Simulation summary

Within PBEsol, polar Pca2₁ HfO₂ containing La on 6.25% of cation sites together with compensating O-site vacancies on 1.56% of O sites (biaxially strained (+2%) (111) film, single Hf₃₀La₂O₆₃ SQS, coherent polarization reversal through the tetragonal structure) (remark: the same calculation in r2SCAN+rVV10 missed its lab check; the tetragonal structure is distorted; real films switch at far lower fields) is found to have an intrinsic E_c from the steepest slope of the path (forward) of 20.7 MV/cm and an intrinsic coercive field from the maximum slope of the switching path, backward of 6.1 MV/cm. Within r²SCAN, wz-AlN:Mg,V with 25% Mg and 12.5% V as percentages of all cation sites (no applied stress, one quasirandom Al₃₀Mg₁₂V₆N₄₈ supercell, single-domain homogeneous reversal by way of the h-BN-type structure) (remark: the same calculation in r2SCAN+rVV10 missed its lab check; real films switch at far lower fields) is found to have an intrinsic E_c from the steepest slope of the path (forward) of 16.7 MV/cm and an intrinsic coercive field from the maximum slope of the switching path, backward of 16.3 MV/cm. Within LDA, polar orthorhombic (Pca21) Hf0.5Zr0.5O2 with Cr on 12.5% of the cation sites and compensating vacancies on 3.12% of the O sites (stress-free, one quasi-random Hf14Zr14Cr4O62 cell, uniform polarization reversal with oxygen crossing the cation planes, through Pbcm) (remark: the same calculation in r2SCAN+rVV10 missed its lab check; real films switch at far lower fields) is found to have an intrinsic E_c from the steepest slope of the path (forward) of 18.4 MV/cm and an intrinsic coercive field from the maximum slope of the switching path, backward of 22.7 MV/cm. polar orthorhombic (Pca21) ZrO2 with Zn on 3.12% of the cation sites and compensating vacancies on 1.56% of the O sites ((001) film at 0% biaxial strain, one quasi-random Zr31ZnO63 cell, uniform polarization reversal through the tetragonal structure) was studied in PBEsol (remark: the same calculation in r2SCAN+rVV10 missed its lab check; real films switch at far lower fields), where its intrinsic E_c from the steepest slope of the path (forward) equals 8.2 MV/cm and its intrinsic coercive field from the maximum slope of the switching path, backward equals 6.7 MV/cm. Within LDA, wz-AlN:Li,Ti with 2.08% Li and 4.17% Ti as percentages of all cation sites (no applied stress, one quasirandom Al₄₅Ti₂LiN₄₈ supercell, single-domain homogeneous reversal by way of the h-BN-type structure) (remark: the same calculation in r2SCAN+rVV10 missed its lab check; real films switch at far lower fields) is found to have an intrinsic E_c from the steepest slope of the path (forward) of 22.0 MV/cm and an intrinsic coercive field from the maximum slope of the switching path, backward of 22.0 MV/cm. wz-AlN:Be,Ge with 25% Be and 25% Ge as percentages of all cation sites (no applied stress, one quasirandom Al₂₄Be₁₂Ge₁₂N₄₈ supercell, single-domain homogeneous reversal by way of the h-BN-type structure) was studied in PBEsol (remark: the same calculation in r2SCAN+rVV10 missed its lab check; real films switch at far lower fields), where its intrinsic E_c from the steepest slope of the path (forward) equals 34.5 MV/cm and its intrinsic coercive field from the maximum slope of the switching path, backward equals 33.8 MV/cm. wz-AlN:Ca,Ti with 16.7% Ca and 16.7% Ti as percentages of all cation sites (Al₃₂Ca₈Ti₈N₄₈ SQS (one configuration), (0001) film strained biaxially by 0%, homogeneous +P to -P or reverse switching through the layered hexagonal structure) was studied in LDA (remark: the same calculation in r2SCAN+rVV10 missed its lab check; real films switch at far lower fields), where its intrinsic E_c from the steepest slope of the path (forward) equals 28.3 MV/cm and its intrinsic coercive field from the maximum slope of the switching path, backward equals 26.6 MV/cm. Within r²SCAN, wurtzite AlN with 8.33% of the anions replaced by As (Al₄₈N₄₄As₄ cell at zero stress, uniform ferroelectric switching through the h-BN-like structure) (remark: the same calculation in r2SCAN+rVV10 missed its lab check; real films switch at far lower fields) is found to have an intrinsic E_c from the steepest slope of the path (forward) of 68.4 MV/cm and an intrinsic coercive field from the maximum slope of the switching path, backward of 67.6 MV/cm. wz-AlN:Zn,Ge with 25% Zn and 25% Ge as percentages of all cation sites (no applied stress, one quasirandom Al₂₄Zn₁₂Ge₁₂N₄₈ supercell, single-domain homogeneous reversal by way of the h-BN-type structure) was studied in PBEsol (remark: the same calculation in r2SCAN+rVV10 missed its lab check; real films switch at far lower fields), where its intrinsic E_c from the steepest slope of the path (forward) equals 38.2 MV/cm and its intrinsic coercive field from the maximum slope of the switching path, backward equals 35.8 MV/cm. Within LDA, Y- and Cl-doped o-ZrO₂ (Pca2₁), Y on 3.12% of cation sites and Cl on 1.56% of anion sites (zero pressure, single Zr₃₁YO₆₃Cl SQS realization, uniform (no nucleation or domain walls) switching through the tetragonal phase) (remark: the same calculation in r2SCAN+rVV10 missed its lab check; real films switch at far lower fields) is found to have an intrinsic E_c from the steepest slope of the path (forward) of 11.2 MV/cm and an intrinsic coercive field from the maximum slope of the switching path, backward of 10.6 MV/cm. Within r2SCAN+rVV10, Si/Sn co-substituted Pca2₁ HfO₂ (Si on 6.25% of cation sites, Sn on 6.25% of cation sites) (σ = 0, Hf₂₈Si₂Sn₂O₆₄ SQS (one configuration), homogeneous P reversal through Pbcm, O anions traversing the metal planes) (remark: this method missed its lab check; the polar phase is strongly distorted; real films switch at far lower fields) is found to have an intrinsic E_c from the steepest slope of the path (forward) of 21.7 MV/cm and an intrinsic coercive field from the maximum slope of the switching path, backward of 24.4 MV/cm. Within PBEsol, wz-GaN:Sr,Ge with 8.33% Sr and 8.33% Ge as percentages of all cation sites (no applied stress, one quasirandom Ga₄₀Sr₄Ge₄N₄₈ supercell, single-domain homogeneous reversal by way of the h-BN-type structure) (remark: the same calculation in r2SCAN+rVV10 missed its lab check; real films switch at far lower fields) is found to have an intrinsic E_c from the steepest slope of the path (forward) of 42.3 MV/cm and an intrinsic coercive field from the maximum slope of the switching path, backward of 42.6 MV/cm.